formula  space group  theory  result
C16H12N4O2S  P-1  r2SCAN+rVV10  occupation n_2p per N atom 2.9; occupied N 2p band centre relative to the VBM -5.55 eV; occupation n_3p per S atom 3.1; occupied S 3p band centre relative to the VBM -5.06 eV
IrCaAsO6  P-31c  r²SCAN  occupation n_5d per Ir atom 6.3; occupied Ir 5d band centre relative to the VBM -4.51 eV; occupation n_4s per As atom 0.7; occupied As 4s band centre relative to the VBM -10.27 eV; occupation n_4p per As atom 1.1; occupied As 4p band centre relative to the VBM -6.76 eV
Zr2Nb4Ge3C3  C2/c  r²SCAN  occupation n_4p per Ge atom 2.8; Ge 4p-band center vs. EF (occupied states) -3.19 eV; occupation n_2p per C atom 3.2; C 2p-band center vs. EF (occupied states) -4.28 eV
Cs4H2BrF  Imma  r2SCAN+rVV10  occupation n_5p per Cs atom 6.0; occupied Cs 5p band centre relative to the VBM -8.20 eV; occupation n_1s per H atom 1.6; occupied H 1s band centre relative to the VBM -0.29 eV; occupation n_4p per Br atom 5.8; occupied Br 4p band centre relative to the VBM -2.45 eV
1T-PdSe2  P-3m1  r2SCAN+rVV10  occupation n_4d per Pd atom 8.7; Pd 4d-band center vs. EF (occupied states) -4.01 eV; occupation n_4p per Se atom 4.3; Se 4p-band center vs. EF (occupied states) -3.59 eV
CrMnLaO6  P-31c  r2SCAN+U  occupation n_3d per Cr atom 3.8; occupied Cr 3d band centre relative to the VBM -3.80 eV; occupation n_2p per O atom 4.8; occupied O 2p band centre relative to the VBM -2.92 eV
TaSb2  C2/m  r²SCAN  occupation n_5d per Ta atom 4.2; Ta 5d-band center vs. EF (occupied states) -2.48 eV; occupation n_5s per Sb atom 1.6; Sb 5s-band center vs. EF (occupied states) -9.71 eV; occupation n_5p per Sb atom 3.4; Sb 5p-band center vs. EF (occupied states) -3.45 eV
La2Pd3CuGe4  P-4m2  r²SCAN  occupation n_3d per Cu atom 9.7; Cu 3d-band center vs. EF (occupied states) -3.09 eV; occupation n_4s per Ge atom 1.4; Ge 4s-band center vs. EF (occupied states) -8.69 eV; occupation n_4p per Ge atom 2.9; Ge 4p-band center vs. EF (occupied states) -3.01 eV
Hf3Co2Si3  Cmcm  r²SCAN  occupation n_5d per Hf atom 3.2; Hf 5d-band center vs. EF (occupied states) -2.53 eV; occupation n_3d per Co atom 8.0; Co 3d-band center vs. EF (occupied states) -2.12 eV; occupation n_3p per Si atom 3.0; Si 3p-band center vs. EF (occupied states) -3.72 eV
AlCo2Sc6  Immm  r²SCAN  occupation n_3d per Sc atom 1.8; Sc 3d-band center vs. EF (occupied states) -1.35 eV; occupation n_3d per Co atom 8.0; Co 3d-band center vs. EF (occupied states) -1.69 eV; occupation n_3p per Al atom 2.9; Al 3p-band center vs. EF (occupied states) -1.78 eV
PdMg4Sb  C2/c  r²SCAN  occupation n_4d per Pd atom 9.7; Pd 4d-band center vs. EF (occupied states) -3.57 eV; occupation n_5s per Sb atom 1.9; Sb 5s-band center vs. EF (occupied states) -9.85 eV; occupation n_5p per Sb atom 4.8; Sb 5p-band center vs. EF (occupied states) -3.22 eV
AlInPt4Y2  P-3m1  r²SCAN  occupation n_5p per In atom 2.1; In 5p-band center vs. EF (occupied states) -3.63 eV; occupation n_3p per Al atom 2.1; Al 3p-band center vs. EF (occupied states) -3.52 eV